compound	symmetry	case	theory	remark	result
Ga-doped, O-deficient tetragonal Hf₀.₅Zr₀.₅O₂ (P42/nmc) with Ga on 12.5% of cation sites and compensating vacancies on 3.12% of O sites	-	+2% biaxial strain relative to the polar phase's (111) plane, lowest-energy orientation for this phase, one Hf₁₄Zr₁₄Ga₄O₆₂ SQS cell	LDA	not checked against measurements; the tetragonal cell is distorted, and is tetragonal only on average	calculated energy band gap (counting any defect levels) 3.86 eV
the gas-phase reaction SiHEt3 → SiEt3 + H	-	-	a collision-limit estimate on r2SCAN-D4//PBE0-D3(BJ)	not checked against measurements	log10 of the upper limit to the high-pressure-limit rate constant (s⁻¹) at 200 °C -24.5; log10 of the upper limit to the high-pressure-limit rate constant (s⁻¹) at 300 °C -17.3; log10 of the upper limit to the high-pressure-limit rate constant (s⁻¹) at 400 °C -12.2
interstitial carbon impurity at the 104° asymmetrical (2 3̄ 5)/(1̄ 0 1̄) boundary in NiSi (MnP prototype)	-	MLFF-screened site, rank 133 out of 147 counting from the most stable, areal solute concentration 0.79 atoms/nm²	r2SCAN	may depend on the cell's size	nearest-neighbor C-Si distance (shortest) 1.82 Å; Bader charge of the C solute -2.18 e; Voronoi atomic volume at the carbon solute 8.6 Å3
two-dimensional SnTe monolayer with the SnS-type lattice	-	at +1% biaxial strain, uniform polarization reversal at fixed lattice, at the transition state	r2SCAN+rVV10	not checked against measurements	min. Sn-Te bond length (Sn CN 5) 2.89 Å; longest Sn–Te contact around Sn in 5-fold coordination 3.41 Å
amorphous Al2O3 with 7.2 OH per nm²	-	reaction O-H* + MoO2Cl2 → O-MoO2Cl* + HCl at a full inhibitor layer of butylamine (bound by BuNH2 + OH* → C4H10N* + H2O; 3.6 per nm²), less one molecule per cell,, 1.11 nm² cell, gas at 10 Pa	transition-state theory on ωB97M-V//r2SCAN+rVV10	not checked against measurements; an unconfirmed saddle; one patch of a glass that a learned potential made; the slab has a lower form; with estimated vibrations	Arrhenius activation energy of the surface reaction starting from the adsorbed state at 400 °C 0.85 eV; log10 k_fwd (k_fwd in s⁻¹, adsorbed reactant) at 400 °C 6.8; log10 of the reverse rate constant in s⁻¹ at 400 °C 8.4; log10 of the reactive sticking probability at 400 °C -1.3
a single Mo adatom at a close-packed step, with Sb in every second site of its edge, of Mo(110)	-	-	transition-state theory on RPBE with r2SCAN+rVV10's prefactor	the same calculation in r2SCAN+rVV10 missed its lab check on barriers; the adatom is metastable, as it's lower once it enters or rearranges the surface; the added element's arrangement is assumed; the prefactor is assumed, and may be tenfold off	exchange rate per path for step descent at 25 °C 7e-10 s⁻¹; exchange rate per path for step descent at 100 °C 1.4e-05 s⁻¹; exchange rate per path for step descent at 250 °C 1.2 s⁻¹; exchange rate per path for step descent at 400 °C 630 s⁻¹
gaseous TiCp2Me2	-	name: bis(cyclopentadienyl)dimethyltitanium	ωB97X-D3(BJ)	-	stockholder (Hirshfeld) charge on Ti 0.34 e; sum of Hirshfeld atomic charges over each C5H5 ligand 0.02 e; Hirshfeld group charge of each methyl ligand -0.19 e
Si dangling bond backed by two C and one N near the nitrided SiO2/4H-SiC(11-20) interface	-	0.6 Å into the 4H-SiC from interface 2, total charge +1, reaction: Si-H + H on an anion → bare Si + H2	r2SCAN + transition-state theory with a kT/h prefactor	one path at one site in one model; the reactants have a lower arrangement; the same calculation in HSE06 missed its lab check	log10 k_f (k_f in s⁻¹, ZPE-corrected) at 125 °C 8.7; log10 k_f (k_f in s⁻¹, ZPE-corrected) at 400 °C 10.6
freestanding (101)-oriented ZrO₂ thin film 8 cation layers thick, cut from the ferroelectric orthorhombic Pca2_1 phase	-	top and bottom surfaces each with 2 adsorbed H₂O per 37 Å² cell, polar direction c	r2SCAN+rVV10	not checked against measurements; it may have no barrier to the lower form; sensitive to the arrangement of H; only metastable	vacuum level (VL) offset of the +P face with respect to the −P face -1.95 eV; IP − IP_bare (each from the bulk valence band edge and averaged over both faces) -0.84 eV
gaseous CF2=CFCH=CH2	-	name: 1,1,2-trifluoro-1,3-butadiene	ωB97X-D3(BJ)	-	Hirshfeld partial charge on the CH₂ unit 0.02 e; Hirshfeld partial charge on the CH unit -0.01 e; lowest Hirshfeld charge q(C) among C atoms with no bonded H neighbors 0.01 e; highest Hirshfeld net atomic charge on one carbon with no bonded hydrogen neighbours 0.12 e; least positive Hirshfeld partial charge among the fluorine atoms -0.06 e; most positive stockholder (Hirshfeld) charge of any F atom -0.05 e
the reaction CHC* → CH* + C* on Rh(111) precovered with 4.0 I per nm²	-	1.01 nm² cell	rev-vdW-DF2	the saddle has no imaginary mode on a rigid slab; the barrier may be too low, as DFT didn't follow the whole path	stretched C–C distance of the dissociating bond in the transition state 1.95 Å; Bader charge on the adsorbate in the transition state (net) -0.55 e; ZPVE correction to the forward barrier height -0.06 eV
a-InGaZnO₄ obtained at a quenching rate of 270 K ps⁻¹	-	Zn atom (bonded to 4 O at 1.95 to 2.02 Å), defect-free, melt-quenched sample 3	HSE06 on r2SCAN geometries	such values missed their lab check; a learned potential made the glass	⁶⁷Zn NQCC (C_Q) -22.2 MHz
rutile TiO2 with 2 Y for Ti and 1 O vacancy in 8 formula units	-	lowest arrangement found, (101) film clamped to the lattice of SnO2, space group P1	DD-PBE0 on r2SCAN+rVV10 geometries	not checked against measurements	calculated energy band gap 4.24 eV
Bi single atom + V_S(top) in free-standing 1H-NbS₂ monolayer	-	deposited from above, final relaxed position	rev-vdW-DF2	-	Bader charge on the Bi atom 0.50 e; Hirshfeld moment on Bi 0.00 μ_B; net spin moment 0 μ_B; nearest-neighbor Bi–Nb distance 3.02 Å
adsorbed layer of SiH on Si-terminated NbSi₂(101̄2)	-	supercell area of 1.53 nm²	r2SCAN+rVV10//rev-vdW-DF2	not checked against measurements; the surface itself rearranges; at best metastable in rev-vdW-DF2	average formation energy per adsorbed species at 15.0 per square nanometre, relative to SiH₄ and H₂ in the gas phase -0.05 eV
a 6-layer stack of InSe in AbbA BccB AbbA BccB AbbA BccB stacking	-	sites lettered from the bottom, anions in capitals	r2SCAN+rVV10	not checked against measurements	proportion of the valence-band-edge state localised in layer 6 from the bottom 7 %; Γ-valley conduction band edge E_c relative to the vacuum level on the upper side -4.596 eV; layer-projected weight of the conduction band minimum (CBM) on layer 1 from the bottom 10 %; layer-projected weight of the conduction band minimum (CBM) on layer 2 from the bottom 18 %; layer-projected weight of the conduction band minimum (CBM) on layer 3 from the bottom 22 %; layer-projected weight of the conduction band minimum (CBM) on layer 4 from the bottom 23 %
Ga₂O₃ (amorphous)	-	Ga atom (bonded to 4 O; to 5 O without the defect; 3.86 Å from the defect) at an O vacancy (charge 0; the missing O was bonded to 3 Ga; nearest metals Ga at 1.2 Å, Ga at 1.9 Å, Ga at 2.5 Å, Ga at 3.3 Å and Ga at 3.4 Å)	r2SCAN	such values missed their lab check; a learned potential made the glass; includes a lasting rearrangement of the glass	gallium-71 quadrupolar coupling C_Q -26.6 MHz; EFG asymmetry parameter η 0.22
monoclinic HfO2	P21/c	S on O's site next to interstitial H, charge -1, on the O site with 3 Hf at 2.04 to 2.14 Å, atom: O with 3 Hf at 2.01 to 2.32 Å, 2.7 Å from the defect	r2SCAN	-	ground-state Bader charge of O -1.29 e; shift in the QTAIM atomic charge of O from its value in the defect-free crystal 0.00 e
the aqueous conversion of [Cu(P2O7)(H2O)4]²⁻ (octahedral, doublet, ligand bound by 2 phosphoryl O) to [Cu(P2O7)(H2O)3]²⁻ (square pyramidal, doublet, ligand bound by 2 phosphoryl O)	-	balanced by liquid water; ligand, in any protonation state: pyrophosphate	ωB97M-V/SMD//B3LYP-D4 with no outer waters	not checked against measurements	standard Gibbs free energy change at 25 °C 20.8 kJ/mol
cubic boron arsenide	F4̄3m	APB on (110), 30 Å between successive planar defects, 2% biaxial in-plane compression, following lateral sliding out of the ideal configuration	r2SCAN	not checked against measurements	calculated bandgap narrowing 0.088 eV; VBM shift relative to the perfect crystal 0.032 eV; conduction-band-edge shift with respect to the defect-free crystal, ΔE_CBM -0.056 eV
a single Al adatom at a B step (with a triangular microfacet), with Si in every second site of its edge, of Al(111)	-	-	r2SCAN+rVV10	the added element's arrangement is assumed	energy at the lower step edge relative to the terrace -0.700 eV
gas-phase dissociation ZnCl(NEtMe) → ZnCl + NEtMe	-	-	r2SCAN-D4//ωB97X-D3(BJ)	not checked against measurements	bond dissociation energy at 0 K 2.69 eV
scission of chemisorbed CHNH₂ into adsorbed CHNH and adsorbed H on CsCl-type RuSi(110) with Ru/Si termination	-	-	harmonic transition-state theory on r2SCAN+rVV10//rev-vdW-DF2	the same calculation in rev-vdW-DF2 missed its lab check on barriers	log10 of the forward rate constant in s⁻¹ at 200 °C 1.8; log10 of the forward rate constant in s⁻¹ at 300 °C 3.7; log10 of the forward rate constant in s⁻¹ at 400 °C 5.1; base-10 logarithm of the per-site reverse rate constant in s⁻¹ at 300 °C and unit coverages 4.5
5-layer stack of BN in Ab Ca Ac Ca Ab stacking	-	stacking written from the bottom layer up, anion sites capitalized	optB86b-vdW	not checked against measurements	lattice parameter fixed to that of the isolated monolayer 2.510 Å; interlayer binding energy per unit area per interface 25.47 meV/Å^2; electrostatic potential jump from the vacuum below to the vacuum above 0.0 mV; 2D electric polarization along the upward surface normal 0.000 pC/m